[transition-state theory on RPBE with PBEsol's prefactor] single gold adatom at an A-type step, with its square microfacet, on Rh(111) (remark: the same calculation in r2SCAN+rVV10 missed its lab check on barriers; only a scale, as the barrier is under 3 kT): hopping rate per path for step descent at 400 °C = 6.6e+10 s⁻¹
[transition-state theory on RPBE with PBEsol's prefactor] Ag/V(110), single adatom at a close-packed step (remark: the same calculation in r2SCAN+rVV10 missed its lab check on barriers): hopping rate per path for step descent at 25 °C = 1000 s⁻¹, hopping rate per path for step descent at 100 °C = 70000 s⁻¹, hopping rate per path for step descent at 250 °C = 9e+06 s⁻¹, hopping rate per path for step descent at 400 °C = 1.3e+08 s⁻¹
[transition-state theory on RPBE with r2SCAN+rVV10's prefactor] Fe/Au(100), single adatom at a close-packed step (remark: the same calculation in r2SCAN+rVV10 missed its lab check on barriers): hopping rate per path for step descent at 25 °C = 1.4e-05 s⁻¹, hopping rate per path for step descent at 100 °C = 0.047 s⁻¹, hopping rate per path for step descent at 250 °C = 500 s⁻¹, hopping rate per path for step descent at 400 °C = 86000 s⁻¹
[transition-state theory on r2SCAN+rVV10 with PBEsol's prefactor] isolated Ru adatom at the A-type step (square microfacet) of Ru(0001), with every third edge site occupied by W (remark: this method missed its lab check on barriers; the slab's magnetism may be an artefact; the added element's arrangement is assumed): hopping rate per path for step descent at 25 °C = 0.00046 s⁻¹, hopping rate per path for step descent at 100 °C = 0.71 s⁻¹, hopping rate per path for step descent at 250 °C = 3100 s⁻¹, hopping rate per path for step descent at 400 °C = 320000 s⁻¹
[transition-state theory on RPBE with PBEsol's prefactor] a single Au adatom at a B step (with a triangular microfacet) of Pd(111) (remark: the same calculation in r2SCAN+rVV10 missed its lab check on barriers; the slab's magnetism may be an artefact): hopping rate per path for step descent at 25 °C = 850000 s⁻¹, hopping rate per path for step descent at 100 °C = 1.5e+07 s⁻¹, hopping rate per path for step descent at 250 °C = 4.1e+08 s⁻¹, hopping rate per path for step descent at 400 °C = 2.5e+09 s⁻¹
[transition-state theory on RPBE with PBEsol's prefactor] single palladium adatom at an A-type step, with its square microfacet, on Pt(111) (remark: the same calculation in r2SCAN+rVV10 missed its lab check on barriers): hopping rate per path for step descent at 25 °C = 430000 s⁻¹, hopping rate per path for step descent at 100 °C = 9.5e+06 s⁻¹, hopping rate per path for step descent at 250 °C = 3.2e+08 s⁻¹, hopping rate per path for step descent at 400 °C = 2.3e+09 s⁻¹
[transition-state theory on RPBE with r2SCAN+rVV10's prefactor] single Ir adatom at a B-type step on Ir(111) with 50% Ge in the edge row, at every other site (remark: the same calculation in r2SCAN+rVV10 missed its lab check on barriers; the adatom is metastable, as it's lower once it enters or rearranges the surface; the added element's arrangement is assumed): hopping rate per path for step descent at 25 °C = 110 s⁻¹
[transition-state theory on RPBE] single magnesium adatom at an A-type step, with its square microfacet, on Co(0001) (remark: the same calculation in r2SCAN+rVV10 missed its lab check on barriers): hopping rate per path for step descent at 25 °C = 6500 s⁻¹, hopping rate per path for step descent at 100 °C = 330000 s⁻¹, hopping rate per path for step descent at 250 °C = 3e+07 s⁻¹, hopping rate per path for step descent at 400 °C = 3.6e+08 s⁻¹
[transition-state theory on r2SCAN+rVV10 with PBEsol's prefactor] single magnesium adatom at an A-type step, with its square microfacet, on Ti(0001) (remark: this method missed its lab check on barriers): hopping rate per path for step descent at 25 °C = 0.00051 s⁻¹, hopping rate per path for step descent at 100 °C = 0.78 s⁻¹, hopping rate per path for step descent at 250 °C = 3300 s⁻¹, hopping rate per path for step descent at 400 °C = 340000 s⁻¹
[transition-state theory on r2SCAN+rVV10 with PBEsol's prefactor] single palladium adatom at an A-type step, with its square microfacet, on Hf(0001) (remark: this method missed its lab check on barriers; the slab's magnetism may be an artefact): hopping rate per path for step descent at 25 °C = 2.3e-09 s⁻¹, hopping rate per path for step descent at 100 °C = 3.9e-05 s⁻¹, hopping rate per path for step descent at 250 °C = 2.5 s⁻¹, hopping rate per path for step descent at 400 °C = 1200 s⁻¹
[transition-state theory on r2SCAN+rVV10] Pd/Mo(110), single adatom at a close-packed step (remark: this method missed its lab check on barriers; the slab's magnetism may be an artefact): hopping rate per path for step descent at 25 °C = 0.041 s⁻¹, hopping rate per path for step descent at 100 °C = 22 s⁻¹, hopping rate per path for step descent at 250 °C = 28000 s⁻¹, hopping rate per path for step descent at 400 °C = 1.5e+06 s⁻¹